Simulation summary

According to r2SCAN molecular dynamics, the recoil ejection of HfF from the surface of fluorinated (-111) surface of monoclinic HfO2 with 18.3 fluorine atoms per square nanometer (collective outward surface-normal kick of HfF, 4 Hf-O and 4 Hf-F substrate bonds, Hf 2.02 Å below the highest atom, 1.31 nm² cell, 0 K) (remark: not checked against measurements) has an outward kinetic energy left to the HfF3 once it has escaped (estimated after a recoil of 13.1 eV) of 0.51 eV, an outward kinetic energy left to the HfF3 once it has escaped (estimated after a recoil of 14.49 eV) of 1.33 eV, an outward kinetic energy left to the HfF3 once it has escaped (estimated after a recoil of 17.3 eV) of 3.30 eV and an outward kinetic energy left to the HfF3O once it has escaped (estimated after a recoil of 28.84 eV) of 13.54 eV.